First-principles data

- PdAuCuSn2 (P3m1): PBEsol elastic constant C33 189.0 GPa, elastic constant C44 22.17 GPa, Poisson's ratio (Hill average) 0.408, longitudinal speed of sound in a polycrystal 3.630 km/s, transverse speed of sound in a polycrystal 1.429 km/s, elastic Debye temperature 182.3 K
- V8N (P42/mnm): r2SCAN elastic constant C33 345.3 GPa, elastic constant C44 53.37 GPa, Poisson's ratio (Hill average) 0.357, longitudinal speed of sound in a polycrystal 6.980 km/s, transverse speed of sound in a polycrystal 3.293 km/s, elastic Debye temperature 476.9 K
- NaAg2PS4 (I-42m): r2SCAN elastic constant C33 43.71 GPa, elastic constant C44 18.14 GPa, highest zone-centre vibration of the computed cell 515.6 cm⁻¹, Poisson's ratio (Hill average) 0.389, longitudinal speed of sound in a polycrystal 4.023 km/s, transverse speed of sound in a polycrystal 1.715 km/s
- SrCuIn3 (I4mm): PBEsol elastic constant C33 79.42 GPa, elastic constant C44 31.43 GPa, Poisson's ratio (Hill average) 0.288, longitudinal speed of sound in a polycrystal 3.622 km/s, transverse speed of sound in a polycrystal 1.978 km/s, elastic Debye temperature 227.2 K
- PtAgCu2 (R-3m): PBEsol elastic constant C33 274.0 GPa, elastic constant C44 47.87 GPa, Poisson's ratio (Hill average) 0.340, longitudinal speed of sound in a polycrystal 4.495 km/s, transverse speed of sound in a polycrystal 2.213 km/s, elastic Debye temperature 308.8 K
- Ta2WAl (P4/mmm): PBEsol elastic constant C33 316.7 GPa, elastic constant C44 114.3 GPa, Poisson's ratio (Hill average) 0.306, longitudinal speed of sound in a polycrystal 4.802 km/s, transverse speed of sound in a polycrystal 2.537 km/s, elastic Debye temperature 331.5 K
- ZrRh3Ge2 (P63/mmc): PBEsol elastic constant C33 295.7 GPa, elastic constant C44 72.43 GPa, Poisson's ratio (Hill average) 0.333, longitudinal speed of sound in a polycrystal 5.566 km/s, transverse speed of sound in a polycrystal 2.785 km/s, elastic Debye temperature 376.9 K
- Pt4PdCu7 (P-3m1): HSE06 elastic constant C33 280.6 GPa, elastic constant C44 52.37 GPa, Poisson's ratio (Hill average) 0.327
- MoPt3Pd3 (P63/m): PBEsol elastic constant C33 438.7 GPa, elastic constant C44 66.98 GPa, Poisson's ratio (Hill average) 0.348, longitudinal speed of sound in a polycrystal 4.817 km/s, transverse speed of sound in a polycrystal 2.325 km/s, elastic Debye temperature 317.2 K
- Ag2Cu3 (I4/mmm): PBEsol elastic constant C33 148.2 GPa, elastic constant C44 74.93 GPa, Poisson's ratio (Hill average) 0.386, longitudinal speed of sound in a polycrystal 4.354 km/s, transverse speed of sound in a polycrystal 1.875 km/s, elastic Debye temperature 264.9 K
- Rb5CuSb2 (R-3m): r2SCAN elastic constant C33 40.65 GPa, elastic constant C44 1.92 GPa, Poisson's ratio (Hill average) 0.352, longitudinal speed of sound in a polycrystal 2.421 km/s, transverse speed of sound in a polycrystal 1.156 km/s, elastic Debye temperature 113.1 K
- Sc3RuAg2 (P4/mmm): PBEsol elastic constant C33 135.3 GPa, elastic constant C44 48.81 GPa, Poisson's ratio (Hill average) 0.317, longitudinal speed of sound in a polycrystal 4.925 km/s, transverse speed of sound in a polycrystal 2.549 km/s, elastic Debye temperature 323.4 K
- V3C2 (P4/mbm): PBEsol elastic constant C33 538.4 GPa, elastic constant C44 198.2 GPa, highest zone-centre vibration of the computed cell 613.5 cm⁻¹, Poisson's ratio (Hill average) 0.241, longitudinal speed of sound in a polycrystal 9.339 km/s, transverse speed of sound in a polycrystal 5.455 km/s
- MgYAg2 (P4/mmm): PBEsol elastic constant C33 106.4 GPa, elastic constant C44 32.64 GPa, Poisson's ratio (Hill average) 0.330, longitudinal speed of sound in a polycrystal 3.987 km/s, transverse speed of sound in a polycrystal 2.008 km/s, elastic Debye temperature 244.9 K
- Ti4AuC2Sb (P-6m2): PBEsol elastic constant C33 290.4 GPa, elastic constant C44 59.35 GPa, Poisson's ratio (Hill average) 0.318, longitudinal speed of sound in a polycrystal 5.646 km/s, transverse speed of sound in a polycrystal 2.915 km/s, elastic Debye temperature 403.1 K
- TiCu3 (P63/mmc): PBEsol elastic constant C33 287.0 GPa, elastic constant C44 57.79 GPa, Poisson's ratio (Hill average) 0.381, longitudinal speed of sound in a polycrystal 5.174 km/s, transverse speed of sound in a polycrystal 2.267 km/s, elastic Debye temperature 327.6 K
- Ta4W5 (I4/mmm): PBEsol elastic constant C33 435.4 GPa, elastic constant C44 91.73 GPa, Poisson's ratio (Hill average) 0.335, longitudinal speed of sound in a polycrystal 4.652 km/s, transverse speed of sound in a polycrystal 2.320 km/s, elastic Debye temperature 304.9 K
- AuCu2InSn4 (P-3m1): PBEsol elastic constant C33 108.3 GPa, elastic constant C44 26.32 GPa, Poisson's ratio (Hill average) 0.366, longitudinal speed of sound in a polycrystal 3.451 km/s, transverse speed of sound in a polycrystal 1.589 km/s, elastic Debye temperature 191.3 K
- Rb2MgFeH6 (P-3m1): PBEsol elastic constant C33 114.0 GPa, elastic constant C44 6.43 GPa, Poisson's ratio (Hill average) 0.242, longitudinal speed of sound in a polycrystal 3.693 km/s, transverse speed of sound in a polycrystal 2.154 km/s, elastic Debye temperature 290.3 K
- FrKCl2 (R-3m): PBEsol+SOC elastic constant C33 24.11 GPa, elastic constant C44 12.15 GPa, Poisson's ratio (Hill average) 0.292, longitudinal speed of sound in a polycrystal 2.608 km/s, transverse speed of sound in a polycrystal 1.414 km/s, elastic Debye temperature 141.6 K
- YRh2PdGa4 (R-3m): PBEsol elastic constant C33 142.8 GPa, elastic constant C44 50.85 GPa, Poisson's ratio (Hill average) 0.341, longitudinal speed of sound in a polycrystal 4.571 km/s, transverse speed of sound in a polycrystal 2.245 km/s, elastic Debye temperature 296.8 K
- Mn5Ni (P-62m): PBEsol elastic constant C33 567.2 GPa, elastic constant C44 134.0 GPa, Poisson's ratio (Hill average) 0.310, longitudinal speed of sound in a polycrystal 7.304 km/s, transverse speed of sound in a polycrystal 3.834 km/s, elastic Debye temperature 587.4 K
- NbMoSi (P-62m): PBEsol elastic constant C33 335.6 GPa, elastic constant C44 143.4 GPa, Poisson's ratio (Hill average) 0.280, longitudinal speed of sound in a polycrystal 7.032 km/s, transverse speed of sound in a polycrystal 3.889 km/s, elastic Debye temperature 521.8 K
- Zr5AgSn3 (P63/mcm): PBEsol elastic constant C33 219.9 GPa, elastic constant C44 50.98 GPa, Poisson's ratio (Hill average) 0.280
- Pd2AgCu3 (P4/mmm): PBEsol elastic constant C33 192.0 GPa, elastic constant C44 104.1 GPa, Poisson's ratio (Hill average) 0.371
- NbNi2Al5 (I4/mmm): PBEsol elastic constant C33 237.6 GPa, elastic constant C44 108.5 GPa, Poisson's ratio (Hill average) 0.238, longitudinal speed of sound in a polycrystal 7.174 km/s, transverse speed of sound in a polycrystal 4.204 km/s, elastic Debye temperature 579.4 K
- CdIn2SnP4 (I-42m): r2SCAN elastic constant C33 94.35 GPa, elastic constant C44 44.94 GPa, Poisson's ratio (Hill average) 0.286, longitudinal speed of sound in a polycrystal 4.843 km/s, transverse speed of sound in a polycrystal 2.649 km/s, elastic Debye temperature 298.3 K
- RbSnInCl6 (P312): PBEsol elastic constant C33 11.28 GPa, elastic constant C44 5.82 GPa, Poisson's ratio (Hill average) 0.373, longitudinal speed of sound in a polycrystal 2.482 km/s, transverse speed of sound in a polycrystal 1.116 km/s, elastic Debye temperature 116.5 K
- Ag2CuTaTe4 (P-42m): r2SCAN elastic constant C33 49.12 GPa, elastic constant C44 13.55 GPa, Poisson's ratio (Hill average) 0.261, longitudinal speed of sound in a polycrystal 2.533 km/s, transverse speed of sound in a polycrystal 1.440 km/s, elastic Debye temperature 152.0 K
- ScGeSe (P4/nmm): LDA elastic constant C33 149.3 GPa, elastic constant C44 42.84 GPa, Poisson's ratio (Hill average) 0.234
- ScZn2Ga (P4/mmm): PBEsol elastic constant C33 135.8 GPa, elastic constant C44 65.89 GPa, Poisson's ratio (Hill average) 0.261
- YRuSb2 (P4/nmm): PBEsol elastic constant C33 128.5 GPa, elastic constant C44 48.11 GPa, Poisson's ratio (Hill average) 0.266, longitudinal speed of sound in a polycrystal 4.392 km/s, transverse speed of sound in a polycrystal 2.480 km/s, elastic Debye temperature 292.1 K